DFT results

| Formula | Symmetry | Method | Volume [Å³/atom] |
|---|---|---|---|
| In3Al2N2P3 | R3m | MACE-MPA-0 (machine-learned potential) | 19.8 |